First-principles data

[MACE-MPA-0 (machine-learned potential)] CuCoAl₂ in P4/mmm, (110) facet, 6.0 Å film: surface energy = 1.50 J/m²